DFT results

transition-state theory on r2SCAN+rVV10 (no better than guessing on published processes) gives the initial uptake of MoCl5 after the inhibitor aniline (100 Pa; a full layer wherever it stays) on bare Mo(110) versus α-cristobalite SiO2(101) with 4.9 single silanols per nm² (precursor at 10 Pa) (remark: this method missed its lab check on sticking probabilities; first steps on ideal surfaces, not a film's selectivity; this approach missed its lab check on selectivity; uptake on hydroxylated cristobalite may be too high) a log10 of the uptake rate on Mo(110) over that on hydroxylated cristobalite (250 °C) of 0.0.